DFT results

Within HSE, MgCdSi2As4 (I-4) is found to have a formation energy from the elements of -0.3 eV per atom.

Ba2NiNbO6 (R-3m) was studied in r2SCAN+U (remark: the crystal is unstable), where its ΔE for O2 release equals -0.04 eV per molecule.